First-principles data

aqueous [WO(OH)5]²⁻, octahedral, doublet by ωB97M-V/SMD//B3LYP-D4 with 12 explicit outer waters → mean IAO-derived total charge carried by the outer-shell waters -0.69 e
aqueous-phase [Cr(OH)₂(H₂O)₄]+, octahedral, S = 3/2 by ωB97M-V/SMD//B3LYP-D4 with 12 explicit outer waters → mean IAO-derived total charge carried by the outer-shell waters 0.25 e
H₂O₂ in aqueous solution, singlet, protonated at O ×2; ligand, in any protonation state: peroxide by ωB97M-V/SMD//B3LYP-D4 with 12 explicit outer waters → mean IAO-derived total charge carried by the outer-shell waters 0.05 e
[RuO₂(H₂O)₄]2+ in water, six-coordinate octahedral, total spin 1 by ωB97M-V/SMD//B3LYP-D4 with 12 explicit outer waters → mean IAO-derived total charge carried by the outer-shell waters 0.77 e
[Fe(OH)(H₂O)₅]2+ in water, octahedral, S = 5/2 by ωB97M-V/SMD//B3LYP-D4 with 12 explicit outer waters → mean IAO-derived total charge carried by the outer-shell waters 0.64 e
aqueous [PO2(OH)2]⁻, tetrahedral, singlet by ωB97M-V/SMD//B3LYP-D4 with 12 explicit outer waters → mean IAO-derived total charge carried by the outer-shell waters -0.20 e
[Cd(OH)₄]2− in water, four-coordinate tetrahedral, total spin 0 by ωB97M-V/SMD//B3LYP-D4 with 12 explicit outer waters → mean IAO-derived total charge carried by the outer-shell waters -0.89 e
aqueous C6H6NO6³⁻, singlet; ligand, in any protonation state: nitrilotriacetate by ωB97M-V/SMD//B3LYP-D4 with 12 explicit outer waters → mean IAO-derived total charge carried by the outer-shell waters -0.97 e
aqueous [Sb(OH)6]⁻, octahedral, singlet by ωB97M-V/SMD//B3LYP-D4 with 12 explicit outer waters → mean IAO-derived total charge carried by the outer-shell waters -0.33 e
[V(OH)₃(H₂O)₃](aq), six-coordinate octahedral, total spin 1 by ωB97M-V/SMD//B3LYP-D4 with 12 explicit outer waters → mean IAO-derived total charge carried by the outer-shell waters -0.07 e
C₄H₅O₅ monoanion in an aqueous medium, singlet, closed by a hydrogen bond from an acidic OH to another of its oxygens, protonated at alcohol O and carboxyl O; ligand, in any protonation state: L-malate by ωB97M-V/SMD//B3LYP-D4 with 12 explicit outer waters → mean IAO-derived total charge carried by the outer-shell waters -0.36 e
C₃H₆NO₃ monoanion in an aqueous medium, singlet, protonated at alcohol O; ligand, in any protonation state: L-serinate by ωB97M-V/SMD//B3LYP-D4 with 12 explicit outer waters → mean IAO-derived total charge carried by the outer-shell waters -0.43 e